DFT results

InGa3Al2N6 (Pmm2) was studied in r²SCAN, where its lowest Γ-point phonon frequency excluding acoustic modes (imaginary reported as negative) equals 97.57 cm-1, its average lattice thermal conductivity at 300 K equals 63.21 W/m·K and its Tr(κL)/3 at 300 K with zero isotopic mass variance equals 65.89 W/m·K.

Within r²SCAN, YTa2Ge2 (I4/mmm) is found to have a ħω_p (directional average) of 4.116 eV, a Drude ħω_p (ab-plane component) of 4.725 eV, an unscreened plasma frequency along c of 2.484 eV, an orientationally averaged ρλ figure of merit of 20.19 10⁻¹⁶ Ω m², a product of resistivity and electron mean free path in the ab plane of 16.18 10⁻¹⁶ Ω m² and a ρ0 × λ (∥ c) of 39.99 10⁻¹⁶ Ω m².

InWO4 (Cmmm, orthorhombic) was studied in LDA, where its density of electronic states g(E) within roughly 0.2 eV on either side of the Fermi level equals 0.221 states/eV per atom.

Within TPSSh, Ba2LaRuO6 (P-1, triclinic) (remark: not the ground state) is found to have a magnetic moment per atom of 0.30 μB per atom.

Ti8Fe2ZnCd (I4/mmm, tetragonal) (+1.5% uniaxial strain along [001], other dimensions held) was studied in r²SCAN (remark: without LO-TO splitting), where its maximum zone-center phonon frequency (no LO-TO splitting) equals 337 cm-1.

Within MACE-MPA-0 (machine-learned potential), Mg4Zn2S3Se3 (P3m1, trigonal) is found to have a Hill shear modulus of 20.63 GPa, a polycrystalline Young's modulus (Hill) of 54.78 GPa, a second-order elastic constant C11 of 82.23 GPa, a second-order elastic constant C12 of 41.95 GPa, a second-order elastic constant C13 of 34.69 GPa and a second-order elastic constant C33 of 90.42 GPa.

Ca4NPTe (Cmcm, orthorhombic) was studied in PET-OMAD-S (machine-learned potential), where its Hill shear modulus equals 36.36 GPa, its polycrystalline Young's modulus (Hill) equals 88.98 GPa, its νH equals 0.224, its vL (polycrystal) equals 5.508 km/s, its polycrystalline shear wave velocity equals 3.286 km/s and its Debye temperature derived from elastic moduli equals 378.3 K.

beta-MoGe2 (I4/mmm, tetragonal) (+0.8% uniaxial strain along [001]) was studied in r²SCAN, where its unit cell dimension a equals 3.314 angstrom, its c equals 8.256 angstrom, its ρ equals 8.833 g/cc, its mean nearest-neighbour distance equals 2.674 angstrom, its minimum first-shell coordination distance d_min of Ge equals 2.664 angstrom and its longest Ge–neighbour distance in the first coordination sphere equals 2.796 angstrom. Experimentally, unstrained MoGe2 (MoSi2 type, I4/mmm) has a = 3.31 Å (high-temperature phase). Experimentally, unstrained MoGe2 (β, MoSi2 type, I4/mmm) has a density of 8.91 g/cm³ (calculated from X-ray cell).

Within PET-OMat-S (machine-learned potential), A15 Nb3Au (-1.5% biaxial strain in the (111) plane) is found to have a ΔE vs. the undeformed cell of 1.978 meV/atom and an average in-plane stress (σxx + σyy)/2 (tensile > 0) of -1.341 GPa.

InGaS2 (R3m) (-0.5% uniaxial strain along [0001]) was studied in r2SCAN+D4, where its computed band gap equals 1.51 eV.

Sc2HfAu (P4/mmm) was studied in MACE-MPA-0 (machine-learned potential), where its second-order elastic constant C44 equals 49.78 GPa, its νH equals 0.312, its vL (polycrystal) equals 3.772 km/s, its polycrystalline shear wave velocity equals 1.970 km/s and its Debye temperature derived from elastic moduli equals 236.6 K.

TlGaPBi (Cc, monoclinic) was studied in GGA-PBEsol, where its V/N equals 28.7 A^3/atom.

Within vdW-DF3-opt1, V3Cu2 (I4/mmm, tetragonal) (at 9 GPa) is found to have a V/N of 11.8 A^3/atom.

Within r²SCAN, Au2PtIn (I4/mmm) is found to have an electrical resistivity at 300 K of 13.2 micro-ohm cm.

Al3PAs2 (P3m1, trigonal) (at 3 GPa) was studied in HSE, where its computed min. direct gap equals 3.222 eV.

Cs2AgRhCl6 (Fm-3m, cubic) was studied in PBEsol0, where its computed band gap equals 3.01 eV.

Within HSE, Mg6Pd2Ga (P-3m1, trigonal) is found to have a V/N of 18.3 A^3/atom.

Within HSE, Cr2Ni (Fd-3m, cubic) is found to have a V/N of 11.3 A^3/atom.

MgHgZn2Se4 (I-42m, tetragonal) was studied in GGA-PBEsol, where its V/N equals 24.8 A^3/atom.

ZrTi5O3 (P31m, trigonal) was studied in GGA-PBEsol, where its density of electronic states g(E) within roughly 0.2 eV on either side of the Fermi level equals 0.362 states/eV per atom.

In3AuBi4 (I-42m) was studied in vdW-DF (remark: without LO-TO splitting), where its maximum zone-center phonon frequency (no LO-TO splitting) equals 126 cm-1.

Within GGA-PBEsol, MgV2O6 (C2/m, monoclinic) is found to have a lowest Γ-point phonon frequency excluding acoustic modes (imaginary reported as negative) of 90.58 cm-1.

Within AM05, In2SiO (R-3m) is found to have a V/N of 18.8 A^3/atom.

Within PBEsol+DMFT, RuAl3 (P42/mnm, tetragonal) is found to have a computed band gap of 0.00 eV.

Within HSE, YRh2Sn (I4/mmm, tetragonal) is found to have a lowest Γ-point phonon frequency excluding acoustic modes (imaginary reported as negative) of 124.7 cm-1.

Zn3SeTe2 (P3m1, trigonal) was studied in GGA-PBEsol, where its Debye temperature derived from elastic moduli equals 237.0 K.

Within r2SCAN+D3(BJ), Cs3RbCu2P2 (Pm, monoclinic) is found to have a CBM effective mass of 0.41 m_e.

K2PdSe2 (Immm, orthorhombic) was studied in r²SCAN, where its V/N equals 27.1 A^3/atom.

Within PET-OMat-S (machine-learned potential), SnGe2 (Pnnm, orthorhombic) (remark: doubtful: it relaxed to a cell whose proportions differ from the given one's by over 8%) is found to have a V/N of 24.5 A^3/atom.

Within PET-OMat-S (machine-learned potential), NaMoTl2F6 (Fm-3m, cubic) (+1% biaxial strain in the (111) plane) is found to have a ΔE vs. the undeformed cell of 0.614 meV/atom and an average in-plane stress (σxx + σyy)/2 (tensile > 0) of 0.562 GPa.

Within HSE, Cu3N (Pm-3m) (+0.8% biaxial strain in the (110) plane) is found to have a ρ of 6.059 g/cc, a mean nearest-neighbour distance of 1.913 angstrom, a minimum first-shell coordination distance d_min of N of 1.909 angstrom, a longest N–neighbour distance in the first coordination sphere of 1.924 angstrom and a strain perpendicular to the (110) plane of -0.828 %. As measured, unstrained Cu3N (Pm-3m) has a density of 5.84 g/cm³ (298 K).

Within N12, LuSc2Co3C6 (C2, monoclinic) is found to have a V/N of 10.4 A^3/atom.